{"formula": "orthorhombic TiNbO₄", "sg": "No. 65", "xc": "DFT (PBEsol)", "remark": "doubtful", "DOS near E_F (about ±0.4 eV) [states/eV per atom]": 0.481, "near-E_F spin polarization [%]": 15.27}
{"formula": "In3PSb2", "sg": "P3m1", "xc": "optB88-vdW", "remark": "doubtful", "DOS near E_F (about ±0.4 eV) [states/eV per atom]": 0.065}
{"formula": "trigonal NbW₂MoSe₈", "sg": "No. 156", "xc": "GFN1-xTB (tight binding)", "DOS near E_F (about ±0.4 eV) [states/eV per atom]": 0.297}
{"formula": "WTi2VO8", "sg": "Cmm2", "xc": "r2SCAN meta-GGA", "DOS near E_F (about ±0.4 eV) [states/eV per atom]": 0.340, "near-E_F spin polarization [%]": 70.10, "highest spin moment of any atom [Bohr magnetons]": 1.498}